DFT results

r2SCAN ΔSCF predicts that a Rh atom occupying a Ga lattice site (RhGa) in GaN (charge +2, atom: Rh with 4 N at 1.92 to 1.95 Å, part of the defect) (remark: such values missed their lab check, which had only other elements; less sure, as charge may have moved towards the hole) has a Rh 3d BE shift referenced to the Rh_i defect with charge -1 of 5.84 eV and a final-state contribution to the Rh 3d core-level shift relative to interstitial Rh in charge state -1 of -0.48 eV. PBEsol ΔSCF on r2SCAN geometries predicts that a Rh atom occupying a Si lattice site (RhSi) in 4H-CSi (4H polytype, charge +1, on the Si site with 4 C at 1.89 to 1.90 Å, atom: Rh with 4 C at 1.97 to 2.00 Å, part of the defect) (remark: such values missed their lab check, which had only other elements) has a Rh 3d BE shift referenced to the Rh_i defect with charge -1 of 2.43 eV.